Computed values

crystal  system  method  remark  result
polar orthorhombic (Pca21) Hf0.5Zr0.5O2 with Sc on 12.5% of the cation sites and Nb on 12.5% of the cation sites  stress-free, one quasi-random Hf12Zr12Sc4Nb4O64 cell  PBEsol  not checked against measurements  computed electronic band gap (counting any defect levels) 3.04 eV
gadolinium- and scandium-doped Pca2_1 HfO2 with the two dopants on 6.25% and 6.25% of the cation sites respectively and 3.12% of the O sites vacant for charge compensation  zero stress, one Hf28Gd2Sc2O62 SQS supercell, best unconstrained minimum-energy path found for switching 32 f.u.  HSE06 on r²SCAN+rVV10 geometries  4f levels left out  computed electronic band gap (at the transition state) 5.92 eV
(010) 180° DW in polar Pca21-phase ZrO2  at -2% biaxial strain transverse to the polar axis, keeping the tetragonal pattern with the polar layers in register  HSE06 on r²SCAN+rVV10 geometries  not checked against measurements  computed electronic band gap (of a single domain, on the supercell's k-mesh) 5.51 eV; computed electronic band gap (with the walls, on the supercell's k-mesh) 5.46 eV; VBM shift relative to a single domain 0.08 eV; conduction band minimum relative to that of a single domain 0.04 eV
planar-constrained hexagonal h-GaN with 33.3% of the cations replaced by Y  lattice-matched in plane to wurtzite (0001), biaxially strained by 0%, one SQS supercell (Ga32Y16N48)  HSE06 on r²SCAN+rVV10 geometries  this method missed its lab check  computed electronic band gap (counting any defect levels) 2.67 eV